First-principles data

V5Pd (space group No. 12) (-0.75% biaxial strain in the (001) plane) was studied in r²SCAN, where its volume equals 13.3 Å³ per atom.
Pb3Ge5 (space group No. 160) was studied in r²SCAN, where its volume equals 28.4 Å³ per atom.